First-principles data

Q: What does HSE06 give for Ta₂Ru₃Al (101) (space group #123) (film 5.9 angstroms in thickness) (remark: doubtful: it includes the strain energy of another functional's geometry)?
A: The surface energy is 3.13 J/m^2.

Q: What does MACE-MPA-0 (machine-learned potential) give for the (11-20) surface of Hf2Ti2C3N (space group R-3m) (7.9 Å film)?
A: The surface energy is 2.94 J/m^2.

Q: What does LDA give for the (101) surface of Mg4Pd5Bi (space group P4/mmm) (9.5 Å film) (remark: doubtful: it includes the strain energy of another functional's geometry)?
A: The surface energy is 1.60 J/m^2.

Q: What does PBEsol give for the (001) surface of orthorhombic CsMnO4 (space group Pnma) (11.9 Å film)?
A: The surface energy is 0.09 J/m^2.